Simulation summary

* H₂* dissociation to 2 H* on Cp/Ru(0001) at 1.3 Cp/nm², 1.59 nm² cell: rev-vdW-DF2 (remark: this method missed its lab check on clean surfaces' barriers) forward activation barrier from the adsorbed reactant 0.01 eV, activation energy of the reverse reaction from the separately adsorbed products 0.75 eV, transition-state energy referenced to the vapour-phase reactant -0.47 eV